Simulation summary

compound	symmetry	case	theory	result
Ge3MoSiW	Amm2	As_{Ge} center (next to 2 Ge, 3 Mo, 3 Si and 2 W), 1 in 18	DFT (PBEsol)	density of states within about 0.4 eV of the Fermi level 0.236 states/eV per atom
Al2Si2S3O3	P1	-	DFT (PBEsol)	hole mass (harmonic mean over directions) 1.164 m_e; shear modulus (Hill average) 54.95 GPa; Young's modulus (Hill average) 139.4 GPa; highest zone-centre vibration of the computed cell 849.9 cm⁻¹; Poisson's ratio (Hill average) 0.268; longitudinal speed of sound in a polycrystal 7.670 km/s